formula & system & method & Ga displacement from the ideal lattice site [Å] \\
\hline
rutile tin(IV) oxide & Ga_Sn center, charge +1 & r2SCAN & 0.33 \\